{"formula": "Ag3 S2 Se2 Ta1", "sg": "Cmm2, orthorhombic", "xc": "r²SCAN+rVV10", "electron effective mass along [010] [m₀]": 0.58, "electron m* (∥ c) [m₀]": 0.80, "electron effective mass along the a axis [m₀]": 0.81}
{"formula": "phosphorus pentachloride", "sg": "P4/n, tetragonal", "xc": "r²SCAN+rVV10", "electron mass m* in the basal (ab) plane [m₀]": 16, "electron m* (∥ c) [m₀]": 0.76}
{"formula": "Cl16 H14 O20 Sn21", "sg": "R32, rhombohedral", "xc": "r2SCAN", "electron mass m* in the basal (ab) plane [m₀]": 5.6, "electron m* (∥ c) [m₀]": 1.4}
{"formula": "Al1 In2 Mn1 S6", "sg": "C2/c, monoclinic", "xc": "r2SCAN", "conduction-band effective mass at 4° from [10−1] [m₀]": 2.3, "electron effective mass along [010] [m₀]": 3.8, "conduction-band effective mass at 28° from [101] [m₀]": 13}
{"formula": "B1 Bi1 Ca1 F10", "sg": "P21/c, monoclinic", "xc": "r2SCAN", "electron effective mass along [010] [m₀]": 1.7, "m_e* at 4° from the ab-plane normal [m₀]": 1.7, "effective mass of electrons at an angle of 4° to the crystallographic a axis [m₀]": 2.0}
{"formula": "Ca2 O4 V1", "sg": "I-42d, tetragonal", "xc": "r²SCAN+U", "electron mass m* in the basal (ab) plane [m₀]": 5.3, "electron m* (∥ c) [m₀]": 3.0}
{"formula": "Cl6 In1 Ir1", "sg": "C2, monoclinic", "xc": "r²SCAN+rVV10", "conduction-band effective mass at 6° from [101] [m₀]": 1.1, "electron effective mass along [010] [m₀]": 4.6, "conduction-band effective mass at 4° from [10−1] [m₀]": 15}
{"formula": "KCr3O5", "sg": "C2/m", "xc": "r²SCAN+U", "effective mass of electrons at an angle of 4° to the crystallographic a axis [m₀]": 3.6, "electron effective mass along [010] [m₀]": 4.5, "m_e* at 4° from the ab-plane normal [m₀]": 21}
{"formula": "RbAlSiO4", "sg": "Pna21", "xc": "r2SCAN", "electron effective mass along [010] [m₀]": 0.46, "electron m* (∥ c) [m₀]": 0.47, "electron effective mass along the a axis [m₀]": 0.48}
{"formula": "TlAlVF6", "sg": "Imma", "xc": "r²SCAN+U", "electron effective mass along the a axis [m₀]": 0.94, "electron m* (∥ c) [m₀]": 2.5, "electron effective mass along [010] [m₀]": 2.6}
{"formula": "In3 Na3 S8 Te1", "sg": "R-3m, rhombohedral", "xc": "r2SCAN", "electron mass m* in the basal (ab) plane [m₀]": 0.40, "electron m* (∥ c) [m₀]": 0.73}
{"formula": "C8H12MnN2O4S", "sg": "Pmc21, orthorhombic", "xc": "r²SCAN+rVV10", "electron m* (∥ c) [m₀]": 1.7, "electron effective mass along [010] [m₀]": 5.8}
{"formula": "Ce1 I6 Pd1", "sg": "P-31m, trigonal", "xc": "r²SCAN+rVV10", "electron m* (∥ c) [m₀]": 19}
{"formula": "CsAgTiF6", "sg": "P312", "xc": "r2SCAN", "electron mass m* in the basal (ab) plane [m₀]": 18}
{"formula": "Al3 Fe1 O8 Zn2", "sg": "R-3m, rhombohedral", "xc": "r²SCAN+U", "electron mass m* in the basal (ab) plane [m₀]": 7.7}
{"formula": "C13H18N2O3Sn", "sg": "P-1, triclinic", "xc": "r²SCAN+rVV10", "effective electron mass at 3° to the c direction [m₀]": 1.4, "conduction-band effective mass at 11° from [1−10] [m₀]": 16}